DFT results

* an extra Pt atom in organosilicate glass (SiCOH) with CH2 as a quarter of its bridges, mean over cells' lowest sites: r²SCAN+rVV10 on r²SCAN geometries (remark: not checked against measurements; the glass is a bond-switching model) ε(2+/+) − E$_{v}$ 0.21 eV, ε(+/0) − E$_{v}$ 0.78 eV, acceptor ionization energy (0/−) 4.55 eV